First-principles data

crystal; space group; case; method; remark; principal ¹⁷⁷Hf hyperfine value (smallest in size) [MHz]; principal ¹⁷⁷Hf hyperfine value (middle in size) [MHz]; principal ¹⁷⁷Hf hyperfine value (largest in size) [MHz]
monoclinic hafnium oxide; P21/c, no. 14; palladium at the hafnium position, charge -3, spin 1/2, about C1 symmetry, nucleus: Hf with 7 O at 2.05 to 2.32 Å, 2.91 Å from the atom with the most spin; DFT-HSE06; "hardly checked against measurements for such a metal; the isotropic part lacks core polarization"; -3.70; -4.21; -4.56
HZO; Pc, no. 7; strontium-tungsten pair (Sr(Hf)–W(Hf)), polar orthorhombic phase, Hf and Zr in alternate (001) planes, charge -2, spin 1, about C1 symmetry, nucleus: Hf with 7 O at 2.04 to 2.24 Å, 3.47 Å from the atom with the most spin; DFT-HSE06; "hardly checked against measurements for such a metal; the isotropic part lacks core polarization"; 6.57; 6.99; 7.69